Calculated properties

Within r2SCAN meta-GGA, a (100) slab of tetragonal FeCo₃ in I4/mmm, no. 139 (5.2-Å-thick slab) is found to have a vacuum work function of 4.4 eV.